{"compound": "TaSnSe2S2", "system": "2D form", "method": "DFT-PBE", "remark": "doubtful", "vacuum work function [eV]": 5.18}